{"compound": "amorphous oxide of Ga and Zn in the atomic ratio 1:1", "system": "O atom (bonded to 1 Ga and 2 Zn; 3.01 Å from the defect) at interstitial H (charge -1; as a hydroxyl; nearest metals Ga at 2.3 Å, Zn at 2.5 Å, Zn at 2.8 Å, Zn at 2.9 Å and Zn at 3.0 Å)", "method": "LAK on r2SCAN geometries", "remark": "such values missed their lab check; a learned potential made the glass; metals trap two of the electrons, and in HSE06 such forms are almost never as stable as charge +1; includes a lasting rearrangement of the glass", "¹⁷O quadrupole coupling constant (C_Q) [MHz]": 4.70}